First-principles data

## MgCs4F6 (No. 167)
r2SCAN+rVV10 results
mean atomic volume: 21 Å3/atom

## lapieite (NiCuSbS3)
r2SCAN+rVV10 results
mass density: 5.13 g/cc
formation energy with respect to competing phases: -5 meV/atom
cohesive energy (E_coh): 3.91 eV atom⁻¹
lab value: density = 4.97 g/cm³ (lapieite)

## beta-NaFeO2-type lithium indium diselenide
r2SCANh results
ε_∞: 5.08
frequency of the lowest Γ-point optical mode: 45 cm-1
ω_max(Γ) with LO–TO splitting: 357 cm-1

## MnZn4Se4S (No. 44)
DFT (r2SCAN) results
mass density: 4.90 g/cc
formation energy with respect to competing phases: 13 meV/atom
cohesive energy (E_coh): 3.11 eV atom⁻¹

## ReTaSi (No. 189)
r2SCAN+rVV10 results
mass density: 14.94 g/cc
formation energy with respect to competing phases: 20 meV/atom
cohesive energy (E_coh): 7.59 eV atom⁻¹
density of states at the Fermi level: 0.72 per eV per atom

## AlV4GeC2 (No. 187)
DFT (r2SCAN) results
mean atomic volume: 12 Å3/atom

## TiCu4Te4 (No. 215)
r2SCAN+rVV10 results
mean atomic volume: 23 Å3/atom

## GaZnAgTe3 (No. 8), temperature: 300, mass of: Ag, mass: 63.5
Boltzmann equation in r2SCAN, with Ag's mass set to 63.5 results
relative coherence contribution to the lattice thermal conductivity at 300 K (BTE, r2SCAN, one element's mass changed): 1.49 %
relative weight of four-phonon processes in the scattering of heat-conducting phonons at 300 K after changing the mass of one atomic species (r2SCAN Boltzmann transport): 22.6 %
mean free path above which phonons carry half of the heat at 300 K (Boltzmann transport equation, r²SCAN, altered mass for one element): 79.9 nm
BTE-calculated LTC along the a axis at 300 K using r2SCAN with one element assigned a different mass: 3.80 W/m-K
κ_L along b at 300 K (r2SCAN, phonon BTE, modified mass for one element): 4.48 W/m-K
κ_ph ∥ c (300 K, phonon BTE, DFT-r2SCAN, modified mass for one element): 3.58 W/m-K